Simulation summary

crystal; space group; method; bulk modulus [GPa]
La3 S1 Sb2; P-3m1; r2SCAN+rVV10; 65